Calculated properties

Formula	Case	Method	Remark	Shortest bond length N-C [Å]	Longest bond length N-C [Å]	Bond length N-Hf [Å]	Height above the adsorbate-free surface's top heavy atom [Å]
dehydrated amorphous SiO$_2$ surface exposing strained silicon atoms and bearing 1.4 free OH groups per square nanometer	N atom (bonded to 2 C and Hf) of intact adsorbed HfCp(NMe2)3, adsorption density 0.69 nm⁻²	r2SCAN+rVV10	one small patch, and a learned potential made the glass; the surface is metastable, as it has a lower form; partly dissociated, with a bond stretched by over 18%	1.45	1.47	2.02	2.4